First-principles data

Task: estimate the PET-MAD-S 1.6 (machine-learned potential) result for hexagonal ScPd6Pb2 [#189].
Answer: lowest q = 0 optical phonon frequency ν_opt (minus sign if imaginary) 32.77 cm^-1

Task: estimate the GGA-PBEsol result for orthorhombic molybdenum diphosphide (MoP2) [#36] (at 9 GPa).
Answer: volume 13.7 Å3/atom

Task: estimate the rev-vdW-DF2 result for trigonal Nb2Re2Se5Te3 [#156].
Answer: volume 22.9 Å3/atom

Q: What does LDA give for hexagonal delafossite YCuO2 (ε_biax = -1.2% in the (10-10) plane)?
A: The me* is 0.78 m0.

Q: What does r²SCAN give for orthorhombic MoAu5 [#65] (in the MoRh5 lattice)?
A: The electronic density of states near the Fermi level (within about 0.2 eV) is 0.573 states/eV per atom, the spin polarization around the Fermi energy is -10.22 %, the isotropic shear modulus μ (Hill approximation) is 81.11 GPa, the modulus of elasticity (Hill average) is 230.2 GPa, the maximum site-projected spin moment is 1.344 μB and the Poisson's ratio νH in the Hill approximation is 0.419.

Q: What does CHGNet 0.3.0 (machine-learned potential) give for Ruddlesden–Popper Sr3V2O7 [I4/mmm] (+1.2% uniaxial strain along [100])?
A: The E(ε) − E(0) is 0.502 meV/atom and the σ_uniaxial (tensile > 0) is 1.011 GPa.

Q: What does GGA-PBEsol give for monoclinic ZrGa2F8 [#12]?
A: The me* is 0.98 m0.

Task: estimate the BEEF-vdW result for rhombohedral Mg2LuSbO6 [#146].
Answer: calculated min. direct gap 3.369 eV

Q: What does SOGGA give for tetragonal Sr4SbAsBr2 [#119]?
A: The c33 is 43.66 GPa, the c44 is 13.06 GPa, the Poisson's ratio νH in the Hill approximation is 0.238, the longitudinal wave velocity of the polycrystalline aggregate is 3.517 km/s, the transverse wave speed cT in a polycrystalline solid is 2.062 km/s and the Debye temperature from elastic constants is 212.3 K.

Task: estimate the GW (G₀W₀@r²SCAN) result for PbZnTe2 [R3m] (+2% biaxial strain in the (0001) plane, other dimensions held).
Answer: calculated min. direct gap 1.371 eV

Q: What does PET-OMat-S (machine-learned potential) give for tetragonal V8Co [#139]?
A: The lowest q = 0 optical phonon frequency ν_opt (minus sign if imaginary) is 143.8 cm^-1.

Q: What does r²SCAN give for tetragonal Al7AsSb6 [#119]?
A: The calculated min. direct gap is 1.263 eV.

Task: estimate the optPBE-vdW result for Ba4ZnAg2Al [Cm] (remark: doubtful: it includes the strain energy of another functional's geometry).
Answer: energy relative to the Pmm2 ordering with 50% unlike pairs 1.244 meV/atom

Task: estimate the r²SCAN result for monoclinic Ba2AlSnP [#11].
Answer: isotropic shear modulus μ (Hill approximation) 18.27 GPa, modulus of elasticity (Hill average) 45.92 GPa, Poisson's ratio νH in the Hill approximation 0.257, longitudinal wave velocity of the polycrystalline aggregate 3.630 km/s and transverse wave speed cT in a polycrystalline solid 2.078 km/s

Task: estimate the r²SCAN result for tetragonal Ge7Si [#115] (+1% [100] uniaxial strain).
Answer: volume 22.5 Å3/atom

Q: What does r²SCAN give for monoclinic FeNb2TeS5 [#8]?
A: The electronic density of states near the Fermi level (within about 0.2 eV) is 0.172 states/eV per atom and the maximum site-projected spin moment is 2.513 μB.